Computed values

formula & symmetry & system & functional & remark & result \\
\hline
Ca$_2$NH & Fd$\bar{3}$m & hole transport & HSE06 + SOC & - & maximum power factor divided by relaxation time at 300 K 17 ×10¹⁰ W/(m K² s); maximum power factor divided by relaxation time at 600 K 23 ×10¹⁰ W/(m K² s); maximum power factor divided by relaxation time at 900 K 25 ×10¹⁰ W/(m K² s) \\
AgBiTe$_2$ & R$\bar{3}$m & hole transport & r2SCAN + SOC & The undoped crystal's own electrons and holes change the coefficient by 10 μV/K or more up to 10²⁰ per cm³ at 300 K, up to 10²⁰ at 600 K and up to 10²¹ at 900 K, and the second set's often at heavier doping and lower temperature too. Those values hang on the overlap, and on giving electrons and holes the same relaxation time. r2SCAN can close a real gap. HSE06 gives these bands a gap of 0.15 eV & maximum power factor divided by relaxation time at 300 K 51 ×10¹⁰ W/(m K² s); maximum power factor divided by relaxation time at 600 K 110 ×10¹⁰ W/(m K² s); maximum power factor divided by relaxation time at 900 K 160 ×10¹⁰ W/(m K² s) \\
Li$_6$MoN$_4$ & P4$_2$/nmc & hole transport & HSE06 + SOC & - & maximum power factor divided by relaxation time at 300 K 13 ×10¹⁰ W/(m K² s); maximum power factor divided by relaxation time at 600 K 32 ×10¹⁰ W/(m K² s); maximum power factor divided by relaxation time at 900 K 45 ×10¹⁰ W/(m K² s) \\
Cu$_2$O & P2$_1$/m & hole transport & r2SCAN + SOC & The undoped crystal's own electrons and holes change the coefficient by 10 μV/K or more up to 10²⁰ per cm³ at 300 K, up to 10²⁰ at 600 K and up to 10²¹ at 900 K, and the second set's often at heavier doping and lower temperature too. Those values, of which some even have their sign reversed, hang on the overlap, and on giving electrons and holes the same relaxation time. r2SCAN can close a real gap. HSE06 gives these bands a gap of 0.35 eV & maximum power factor divided by relaxation time at 300 K 7.8 ×10¹⁰ W/(m K² s); maximum power factor divided by relaxation time at 600 K 20 ×10¹⁰ W/(m K² s); maximum power factor divided by relaxation time at 900 K 31 ×10¹⁰ W/(m K² s) \\
Sr2CaMgSe4 & P2/m & electrons & r2SCAN + SOC & - & maximum power factor divided by relaxation time at 300 K 8.9 ×10¹⁰ W/(m K² s); maximum power factor divided by relaxation time at 600 K 27 ×10¹⁰ W/(m K² s); maximum power factor divided by relaxation time at 900 K 52 ×10¹⁰ W/(m K² s) \\
Sr$_7$Hf(BO$_3$)$_6$ & R$\bar{3}$ & electron carriers & r2SCAN + SOC & - & maximum power factor divided by relaxation time at 300 K 3.1 ×10¹⁰ W/(m K² s); maximum power factor divided by relaxation time at 600 K 6.7 ×10¹⁰ W/(m K² s); maximum power factor divided by relaxation time at 900 K 8.5 ×10¹⁰ W/(m K² s) \\
ordered Cd$_{0.5}$Zn$_{0.5}$Te & R3m & electron carriers & HSE06 + SOC & - & highest power factor normalised by the relaxation time at 900 K with a Seebeck coefficient of magnitude no less than 100 microvolts per K 6.6 ×10¹⁰ W/(m K² s) \\
Ca$_5$Ge$_2$N$_6$ & C2/c & electron carriers & r2SCAN + SOC & - & highest power factor normalised by the relaxation time at 600 K with a Seebeck coefficient of magnitude no less than 100 microvolts per K 6.4 ×10¹⁰ W/(m K² s); highest power factor normalised by the relaxation time at 900 K with a Seebeck coefficient of magnitude no less than 100 microvolts per K 13 ×10¹⁰ W/(m K² s) \\
CaVF$_7$ & P2$_1$/m & hole transport & r2SCAN + SOC & The holes are so heavy that they may hop rather than move in bands, which the calculation assumes & maximum power factor divided by relaxation time at 300 K 9.4 ×10¹⁰ W/(m K² s); maximum power factor divided by relaxation time at 600 K 9.8 ×10¹⁰ W/(m K² s); maximum power factor divided by relaxation time at 900 K 8.8 ×10¹⁰ W/(m K² s) \\
LaCuOTe & P4/nmm & electron carriers & r2SCAN + SOC & - & maximum power factor divided by relaxation time at 300 K 11 ×10¹⁰ W/(m K² s); maximum power factor divided by relaxation time at 600 K 28 ×10¹⁰ W/(m K² s); maximum power factor divided by relaxation time at 900 K 42 ×10¹⁰ W/(m K² s) \\
Pb$_9$TiO$_{11}$ & P4 & electron carriers & r2SCAN + SOC & - & highest power factor normalised by the relaxation time at 300 K with a Seebeck coefficient of magnitude no less than 100 microvolts per K 4.6 ×10¹⁰ W/(m K² s) \\
AgBiS$_2$ & R$\bar{3}$m & electron carriers & r2SCAN + SOC & The undoped crystal's own electrons and holes change the coefficient by 10 μV/K or more up to 10¹⁹ per cm³ at 600 K and up to 10²⁰ at 900 K, and the second set's often at heavier doping and lower temperature too. Those values, of which some even have their sign reversed, hang on the gap, and on giving electrons and holes the same relaxation time. r2SCAN usually makes a gap too narrow. HSE06 gives these bands a gap of 0.67 eV & highest power factor normalised by the relaxation time at 900 K with a Seebeck coefficient of magnitude no less than 100 microvolts per K 27 ×10¹⁰ W/(m K² s) \\
TiGeO$_4$ & Cmmm & electron carriers & r2SCAN + SOC & - & maximum power factor divided by relaxation time at 300 K 3.4 ×10¹⁰ W/(m K² s); maximum power factor divided by relaxation time at 600 K 12 ×10¹⁰ W/(m K² s); maximum power factor divided by relaxation time at 900 K 23 ×10¹⁰ W/(m K² s) \\
cubic carnegieite NaAlSiO$_4$ & - & hole transport & r2SCAN + SOC & The holes are so heavy that they may hop rather than move in bands, which the calculation assumes & maximum power factor divided by relaxation time at 300 K 11 ×10¹⁰ W/(m K² s); maximum power factor divided by relaxation time at 600 K 12 ×10¹⁰ W/(m K² s); maximum power factor divided by relaxation time at 900 K 11 ×10¹⁰ W/(m K² s) \\
CaMg2CrN4 & Pmn21 & holes & HSE06 + SOC & - & maximum power factor divided by relaxation time at 300 K 16 ×10¹⁰ W/(m K² s); maximum power factor divided by relaxation time at 600 K 33 ×10¹⁰ W/(m K² s); maximum power factor divided by relaxation time at 900 K 39 ×10¹⁰ W/(m K² s) \\
C54 RuAl$_2$ & - & electron carriers & HSE06 + SOC & - & maximum power factor divided by relaxation time at 300 K 15 ×10¹⁰ W/(m K² s); maximum power factor divided by relaxation time at 600 K 55 ×10¹⁰ W/(m K² s); maximum power factor divided by relaxation time at 900 K 98 ×10¹⁰ W/(m K² s) \\